{"formula": "amorphous-phase InGaZnO4", "case": "96 O atoms, quenched sample no. 5, free of defects", "xc": "r2SCAN with semicore states", "remark": "such values missed their lab check; a learned potential made the glass", "average magnitude of the ¹⁷O quadrupole coupling constant C_Q over all O atoms [MHz]": 3.54, "average absolute nuclear quadrupole coupling constant (C_Q) of ¹⁷O for the 43 sites with 3-fold metal coordination [MHz]": 4.73, "average absolute nuclear quadrupole coupling constant (C_Q) of ¹⁷O for the 53 sites with 4-fold metal coordination [MHz]": 2.56}
{"formula": "AlI2(a) → AlI(a) + I(a) on IrAl(110)-Al/Ir", "xc": "harmonic transition-state theory on r2SCAN+rVV10//rev-vdW-DF2", "remark": "the same calculation in rev-vdW-DF2 missed its lab check on barriers; DFT didn't follow the whole path", "log10 of the forward rate coefficient in s⁻¹ at 200 °C": 11.2, "log10 of the forward rate coefficient in s⁻¹ at 300 °C": 11.3, "log10 of the forward rate coefficient in s⁻¹ at 400 °C": 11.5, "log₁₀(k_−1/s⁻¹), reverse step, per site with θ = 1 for each reacting adsorbate, T = 300 °C": 6.2}
{"formula": "CH3 coadsorbed with acac on Rh(111) (acac preadsorbed at 1.3 nm⁻²)", "case": "1.57 nm² cell, acac: acetylacetonate", "xc": "RPBE//rev-vdW-DF2", "remark": "the same calculation in rev-vdW-DF2 missed its lab check on clean surfaces; the clean surface's cell may differ in width", "coverage-induced change in adsorption energy from the clean surface (positive if weaker) [eV]": 0.08}
{"formula": "gas-phase reaction IrF4 → IrF3 + F", "xc": "a collision-limit estimate on CCSD(T)//PBE0-D3(BJ)", "remark": "not checked against measurements; the program warned about an electronic state", "upper bound on log10(k∞/s⁻¹) at 200 °C": -23.5, "upper bound on log10(k∞/s⁻¹) at 300 °C": -16.3, "upper bound on log10(k∞/s⁻¹) at 400 °C": -11.3}
{"formula": "pristine p(2×2)-reconstructed Si(100) with buckled dimers", "case": "C atom (bonded to 3 H and Al; one of 2 alike) of intact adsorbed AlMe2(OiPr), adsorbed at a surface density of 0.85 × 10¹⁴ per cm²", "xc": "PBEsol ΔSCF on r2SCAN+rVV10 geometries", "remark": "its lab check passed, but had no case like this; at best metastable, as a reacted form is lower", "C 1s core-electron binding energy (CEBE) from the adsorbate-free substrate's vacuum level on a scale anchored to one measured line [eV]": 288.32}
{"formula": "elementary step Ta(CH3O)* + H* → Ta* + CH3OH* on TaSi2(10-12) with Si termination", "xc": "r2SCAN+rVV10//rev-vdW-DF2", "remark": "this method puts whole depositions too far uphill", "ΔEr (each adsorbed species calculated separately) [eV]": 2.35}
{"formula": "gas-phase oxidative addition Ir(C2H4)Cp + CH3OH → IrH(C2H4)(CH3O)Cp", "xc": "ωB97X-D3(BJ)", "Ir Hirshfeld charge (first reactant) [e]": 0.16, "O–H bond length (reacting bond, second reactant) [angstrom]": 0.96, "O-H Mayer BO (reacting bond, reactant 2)": 0.98, "Hirshfeld charge of the oxygen atom in the second reactant [e]": -0.26}
{"formula": "CHCC* dissociation to CH* + C2* on Al3Ta(110)-Al", "xc": "harmonic transition-state theory on rev-vdW-DF2", "remark": "this method missed its lab check on barriers", "log10 of the forward rate coefficient in s⁻¹ at 200 °C": -7.5, "log10 of the forward rate coefficient in s⁻¹ at 300 °C": -3.8, "log10 of the forward rate coefficient in s⁻¹ at 400 °C": -1.3, "log₁₀(k_−1/s⁻¹), reverse step, per site with θ = 1 for each reacting adsorbate, T = 300 °C": 7.1}
{"formula": "vitreous Y2Si2O7", "case": "reaction Y-O + HF → Y-F + H-O of one molecule with one Y-O bond, at one representative 2.44 Å Y–O bond, attacked Y coordinated by 7 O, leaving O by 1 Si and 2 Y at 102° and 136° to that bond", "xc": "PBE0-D3(BJ) on r2SCAN+rVV10 geometries", "remark": "a learned potential made the glass", "calculated band gap at Γ of the host cell before the molecule is added [eV]": 6.63}
{"formula": "first intermediate in the aqueous cleavage of the Si-N bond of Si(OH)3-NHSiF3 (a cluster model of silicon nitride) by HF with H3O⁺", "case": "3 further explicit waters, etchant at 1 mol/L, its parts already together, associative path; at this point: adduct", "xc": "B3LYP-D4/C-PCM", "silicon–nitrogen separation along the bond to the leaving group [angstrom]": 1.746, "Si–F bond distance (new bond) [angstrom]": 1.715, "angle between the newly formed bond and the leaving-group bond [°]": 91}
{"formula": "AlAs", "sg": "F-43m", "case": "shear displacement of 1/2[1-10] across the (111) slip plane, on the shuffle plane, electron density ne = 2×10²⁰ /cm³ (free carriers)", "xc": "PBEsol on r2SCAN geometries", "remark": "not checked against measurements", "unstable stacking energy, atoms relaxed only perpendicular to the fault plane [mJ/m²]": 991}
{"formula": "V_Se in free-standing monolayer 2H-WSe2", "xc": "r2SCAN+rVV10+SOC", "remark": "such values missed their lab check", "(0/1-) thermodynamic transition level above the valence band edge [eV]": 1.29, "(0/1-) thermodynamic transition level below the conduction band edge [eV]": 0.12, "(0/-1) charge transition level relative to the vacuum level [eV]": -3.80}
{"formula": "MgO:Be (rock salt, 2 Be_Mg in 16 f.u.)", "case": "single quasirandom P1 structure, (001) thin film at a biaxial misfit strain of -2%, pseudocubic lattice parameters a ≤ b", "xc": "LDA", "remark": "not checked against measurements", "unit cell parameter a [angstrom]": 4.053, "cell length b [angstrom]": 4.061, "length of lattice vector c [angstrom]": 4.188, "V_cell/Z [Å^3]": 17.23, "max(abs(α − 90°), abs(β − 90°), abs(γ − 90°)) [°]": 0.5}
{"formula": "alpha-quartz SiO2", "sg": "P3_221", "case": "carbon–germanium defect pair (C_Si–Ge_Si), charge +1, spin 1/2, about C1 symmetry, nucleus: Si with 4 O at 1.60 to 1.66 Å, 1.66 Å from the atom with the most spin", "xc": "r2SCAN on HSE06 geometries", "site spin magnetisation (Voronoi-cell integration) [electrons]": -0.008}
{"formula": "gas-phase reaction NiI2 → NiI + I", "xc": "a collision-limit estimate on ωB97M-V//PBE0-D3(BJ) with Lindemann falloff", "remark": "not checked against measurements; spin-orbit coupling is treated only roughly", "lg(k_upper / s⁻¹) at 300 °C, 100 Pa of N2": -8.5}
{"formula": "clean Ru(0001) surface", "case": "reaction Ru(EtCp)2 → C14H17Ru* + H* (by C-H scission; Ru(EtCp)2 = bis(ethylcyclopentadienyl)ruthenium) at a full inhibitor layer of bis(dimethylamino)dimethylsilane (bound by SiMe2(NMe2)2 → SiC6H17N2* + ½ H2; 1.9 per nm²), A = 1.57 nm², P = 10 Pa", "xc": "transition-state theory on rev-vdW-DF2//r2SCAN+rVV10", "remark": "not checked against measurements; an unconfirmed saddle; the inhibitors move aside, over an unknown barrier; with estimated vibrations", "Arrhenius activation energy at 250 °C, relative to the adsorbed state [eV]": 0.65, "decadic logarithm of the rate coefficient in s⁻¹ for reaction out of the adsorbed state at 250 °C": 6.6, "log10 of the reverse rate constant in s⁻¹ at 250 °C": 8.5, "log10 of the reaction probability at 250 °C": -6.5}
{"formula": "vacancy on the Ta sublattice at the Si-terminated (211) surface of CuAl2-type Ta2Si", "case": "topmost atoms moved to the most favorable positions found, as-cut periodicity retained", "xc": "r2SCAN", "remark": "not checked against measurements; a lower path may exist; a lower form of the defect may exist; may include the magnetism of the slab's underside; uses lower magnetic states in which it wasn't relaxed; this form of the face wouldn't be stable in equilibrium", "effective attempt frequency ν* (Vineyard) for migration along [-111] [THz]": 24, "imaginary frequency of the transition state for diffusion along [-111] (absolute value) [THz]": 2.1}
{"formula": "amorphous In-Ga-Zn oxide (In:Ga:Zn = 1:3:2)", "case": "O atom (bonded to 1 Ga and 2 Zn; 2.69 Å from the defect) at interstitial H (charge -1; as a hydroxyl; nearest metals Ga at 2.3 Å, Zn at 2.5 Å, Ga at 2.8 Å, Zn at 2.8 Å and Ga at 2.9 Å)", "xc": "r2SCAN", "remark": "not checked against measurements; a learned potential made the glass; metals trap two of the electrons, and in HSE06 such forms are almost never as stable as charge +1; without the cell's charged background, about 0.2 eV higher per unit of positive charge; with the core hole its sign may differ", "O 1s binding energy shift in the initial-state approximation, relative to the O mean in the pristine film [eV]": -0.68, "O 1s BE shift (initial state only, same atom, defective minus pristine) [eV]": 0.04}
{"formula": "splitting of CH3C(CH)CH* into co-products CH3CCH* and CH* on the (110) face of molybdenum", "xc": "harmonic transition-state theory on optB88-vdW//rev-vdW-DF2", "remark": "the same calculation in rev-vdW-DF2 missed its lab check on barriers", "log10 of the forward rate coefficient in s⁻¹ at 200 °C": 9.8, "log10 of the forward rate coefficient in s⁻¹ at 300 °C": 10.3, "log10 of the forward rate coefficient in s⁻¹ at 400 °C": 10.7, "log₁₀(k_−1/s⁻¹), reverse step, per site with θ = 1 for each reacting adsorbate, T = 300 °C": 0.1}
{"formula": "clean W(110) surface", "case": "reaction MoCl5 → MoCl4* + Cl* at a full inhibitor layer of C6H6 (bound by C6H6 → C6H5* + ½ H2; 2.7 per nm²), less one molecule per cell,, A = 1.48 nm², P = 10 Pa", "xc": "transition-state theory on rev-vdW-DF2//r2SCAN+rVV10", "remark": "not checked against measurements; from a constrained structure, not a true saddle; its electronic state is in doubt; with estimated vibrations", "decadic logarithm of the rate coefficient in s⁻¹ for reaction out of the adsorbed state at 400 °C": 10.6}
{"formula": "Mo3Al", "sg": "Pm-3n", "case": "off-center C on the Mo site", "xc": "r2SCAN + defect scattering theory", "remark": "not checked against measurements", "residual resistivity increase per at.% of defects, dilute limit [μΩ cm per at.%]": 39.0}
{"formula": "H3O⁺-assisted cleavage of the Si–N bond of Si(NHSiH3)2(OH)-NHSiH3 (a Si3N4 model cluster) by HF in water", "case": "associative route in 1 M pre-associated etchant with 3 extra explicit solvent waters", "xc": "ωB97M-V/SMD//B3LYP-D4", "remark": "this method missed its lab check; the change with temperature is unreliable; ωB97M-V's Si-N barriers are far below those from measured etch rates", "ΔG‡(80 °C, largest rise from reactants or any earlier minimum) [kJ mol⁻¹]": 39.3, "log10 of the per-bond transition state theory rate in s⁻¹ at 80 °C with 1 M preformed etchant complex": 7.1}
{"formula": "a free-standing (001) film of 8 cation layers cut from polar orthorhombic (Pca21) Hf0.5Zr0.5O2", "case": "polar axis c, Hf and Zr in alternate planes, with 2 H2O taken up on each face per 26 Å² cell, faces named by its polarization as cut", "xc": "r2SCAN+rVV10", "remark": "not checked against measurements; the film left that phase as it relaxed, and what it became depends on the search", "out-of-plane distance between metal-ion layers 1 and 2, numbered from the positively poled face [angstrom]": 2.770, "out-of-plane distance between metal-ion layers 2 and 3, numbered from the positively poled face [angstrom]": 2.344, "out-of-plane distance between metal-ion layers 3 and 4, numbered from the positively poled face [angstrom]": 2.819, "out-of-plane distance between metal-ion layers 4 and 5, numbered from the positively poled face [angstrom]": 2.325, "out-of-plane distance between metal-ion layers 5 and 6, numbered from the positively poled face [angstrom]": 2.819, "out-of-plane distance between metal-ion layers 6 and 7, numbered from the positively poled face [angstrom]": 2.343}
{"formula": "reaction AlFI2(a) → AlI2(a) + F(a) on Al-terminated γ-TiAl(110)", "xc": "optB88-vdW//rev-vdW-DF2", "remark": "the same calculation in rev-vdW-DF2 missed its lab check", "activation energy (Ea) relative to the adsorbed reactant state [eV]": 0.52, "transition-state energy relative to the gas-phase reactant [eV]": -1.83}